First-principles data

Calculations on Y2InAlN4 [C2/m] with mTASK (remark: doubtful) yield an electron effective mass m* of 0.47 m₀.
Calculations on LiBrI6 [R-3m] with PBEsol yield an electron effective mass m* of 0.17 m₀.
With PBEsol, we obtain for Rb2SiH6 [Fm-3m] an electron effective mass m* of 0.43 m₀.
Calculations on BeZn3Se4 [P-43m] (+3% strain along the [001] axis, no transverse cell relaxation) with HSE06 yield an electron effective mass m* of 0.15 m₀.